Computed values

r²SCAN+rVV10 gives C16H28CoN10O10 (P-1) a 3d orbital population per Co atom (occupied states) of 7.2, an occupied Co 3d band center relative to the valence band maximum of -1.79 eV, a 2p orbital population per C atom (occupied states) of 2.6, an occupied C 2p band center relative to the valence band maximum of -6.66 eV, a 2p orbital population per O atom (occupied states) of 4.9 and an occupied O 2p band center relative to the valence band maximum of -5.26 eV.